First-principles data

crystal	symmetry	theory	ΔEf [eV/atom]
Li3UNp2S6	#12	r²SCAN	-1.8
FrPu2Cl7	#65	r2SCAN+rVV10	-2.5
Sc2CoPt9	P4/mmm	r²SCAN	-0.8
Ta4Nb3Au2	C2/m	r²SCAN	0.0